the reaction HCHO* → HCO* + H* on Ru(0001) precovered with 1.3 DMBD per nm² (1.59 nm² cell, dmbd: 2,3-dimethylbutadiene) was studied in r2SCAN+rVV10//rev-vdW-DF2 (remark: the same calculation in rev-vdW-DF2 missed its lab check on clean surfaces' barriers; the clean surface's cell may differ in width), where its energy of the transition state less that on the clean surface, both relative to the gas equals -0.04 eV.
Within r2SCAN+rVV10//rev-vdW-DF2, SiH$_{3}$N(CH$_{3}$)$_{2}$(ads) → SiH$_{2}$N(CH$_{3}$)$_{2}$(ads) + H(ads) on Si-terminated tetragonal MoSi$_{2}$(112), C$_{6}$H$_{6}$-precovered at 1.8 nm⁻² (1.65 nm² cell) (remark: the same calculation in rev-vdW-DF2 missed its lab check on clean surfaces' barriers; the barrier may be too high, as the path starts above the reactants' lowest state; the clean surface's cell may differ in width) is found to have an energy of the transition state less that on the clean surface, both relative to the gas of 0.80 eV.
the reaction Rh(acac)(cod)* → Rh(CH3C(O)CHC(CH2)O)(cod)* + H* on Rh(211) precovered with 11.2 H per nm² (1.78 nm² cell, acac: acetylacetonate, cod: 1,5-cyclooctadiene) was studied in RPBE//rev-vdW-DF2 (remark: the clean surface was searched harder than the layer; it binds differently on the clean surface), where its energy of the transition state less that on the clean surface, both relative to the gas equals 1.19 eV.
HCOOH(ads) → COOH(ads) + H(ads) on Mo(321) at a CO precoverage of 9.0 nm⁻² (1.11 nm² cell) was studied in r2SCAN+rVV10//rev-vdW-DF2 (remark: the same calculation in rev-vdW-DF2 missed its lab check on clean surfaces' barriers; the layer has a lower arrangement that the search missed; the layer rearranges into a higher form than its reference, and a lower one may exist; the search may have missed a lower arrangement of the layer), where its energy of the transition state less that on the clean surface, both relative to the gas equals 0.96 eV.
Within optB88-vdW//rev-vdW-DF2, the reaction Co(Me-amd)2* → Co(CH3NC(CH2)NCH3)(Me-amd)* + H* on Si-terminated CoSi2(111) precovered with 8.1 H per nm² (1.49 nm² cell, Me-amd: N,N'-dimethylacetamidinate) (remark: the same calculation in rev-vdW-DF2 missed its lab check on clean surfaces' barriers; the layer has a lower arrangement that the search missed; the clean surface was searched harder than the layer) is found to have an energy of the transition state less that on the clean surface, both relative to the gas of 0.20 eV.
Within rev-vdW-DF2, the reaction Ir(MeCp)(chd)* → Ir(MeCp)* + chd* on Ir(211) precovered with 5.5 H per nm² (1.82 nm² cell, chd: 1,3-cyclohexadiene) (remark: this method missed its lab check on clean surfaces' barriers; the clean surface's value is doubtful) is found to have an energy of the transition state less that on the clean surface, both relative to the gas of 1.16 eV.
Within r2SCAN+rVV10//rev-vdW-DF2, the Si$_{2}$Cl$_{6}$* → SiCl$_{2}$SiCl$_{3}$* + Cl* step on Co/Si-terminated CoSi(100) carrying 2.6 preadsorbed N,N'-dimethylacetamidinate (Me-amd) ligands per nm² (1.56 nm² cell, Me-amd: N,N'-dimethylacetamidinate) (remark: the same calculation in rev-vdW-DF2 missed its lab check on clean surfaces' barriers; the saddle has no imaginary mode on a rigid slab; the slab's lower magnetic state isn't used; the clean surface's cell may differ in width) is found to have an energy of the transition state less that on the clean surface, both relative to the gas of 0.34 eV.
the reaction SiH2Cl2* → SiHCl2* + H* on Ni/Si-terminated NiSi(111) precovered with 0.6 iPr-dad per nm² (1.54 nm² cell, iPr-dad: 1,4-diisopropyl-1,4-diazabutadiene) was studied in rev-vdW-DF2 (remark: this method missed its lab check on clean surfaces' barriers; the clean surface's cell may differ in width; it binds differently on the clean surface), where its energy of the transition state less that on the clean surface, both relative to the gas equals 0.07 eV.
Within optB88-vdW//rev-vdW-DF2, the reaction Ti(N(CH3)2)3(Cp)* → Ti(cyclo[CCHCHCHCH])(N(CH3)2)3* + H* on Si-terminated C54-TiSi2(111) precovered with 8.8 Cl per nm² (1.82 nm² cell) (remark: the same calculation in rev-vdW-DF2 missed its lab check on clean surfaces' barriers; the surface itself rearranges; counts from the reactant's rearranged layer; the top may be too high, as its layer is in a higher form than the reactant's; may include a further rebuilding of the surface; the clean surface was searched harder than the layer; it binds differently on the clean surface) is found to have an energy of the transition state less that on the clean surface, both relative to the gas of 2.14 eV.
Within optB88-vdW//rev-vdW-DF2, the reaction Si$_{3}$H$_{8}$* → SiH$_{3}$SiHSiH$_{3}$* + H* on Si-terminated TaSi$_{2}$(10$\bar{1}$2) precovered with 7.9 CH$_{3}$ per nm² (1.53 nm² cell) (remark: the same calculation in rev-vdW-DF2 missed its lab check on clean surfaces' barriers; the layer has a lower arrangement that the search missed; the saddle has no imaginary mode on a rigid slab; the surface itself rearranges; counts from the reactant's rearranged layer; the top may be too high, as its layer is in a higher form than the reactant's; the saddle is mainly another motion than the bond's breaking; it binds differently on the clean surface; further bonds break past the saddle) is found to have an energy of the transition state less that on the clean surface, both relative to the gas of 1.99 eV.
Si$_{3}$H$_{8}$* → SiH$_{3}$SiHSiH$_{3}$* + H* on Si-terminated tetragonal WSi$_{2}$(112) with 9.6 preadsorbed Si atoms/nm² (1.24 nm² cell) was studied in r2SCAN+rVV10//rev-vdW-DF2 (remark: the same calculation in rev-vdW-DF2 missed its lab check on clean surfaces' barriers; it binds differently on the clean surface), where its energy of the transition state less that on the clean surface, both relative to the gas equals -0.22 eV.
the reaction Si3H8* → SiH3SiHSiH3* + H* on Si-terminated NiSi2(111) precovered with 1.7 PF3 per nm² (1.15 nm² cell) was studied in RPBE//rev-vdW-DF2 (remark: it binds differently on the clean surface), where its energy of the transition state less that on the clean surface, both relative to the gas equals 0.13 eV.